Computed values

Q: What does r2SCAN give for Zr₂Pt₂GaBi in I-42d?
A: The hole mass (harmonic mean over directions) is 0.451 m_e.

Task: estimate the MACE-MPA-0 (machine-learned potential) result for RbHg₄P₃ in R-3m.
Answer: volume 27.2 Å³/atom

Q: What does r2SCAN give for ScYAsSb in R3m?
A: The elastic constant C33 is 125.1 GPa, the elastic constant C44 is 61.01 GPa, the Poisson's ratio (Hill average) is 0.240, the longitudinal speed of sound in a polycrystal is 5.025 km/s, the transverse speed of sound in a polycrystal is 2.938 km/s and the elastic Debye temperature is 331.8 K.

Task: estimate the r2SCAN result for NaSr₄Ta₃O₁₂ in Im-3m.
Answer: mean electron mass 0.77 m_e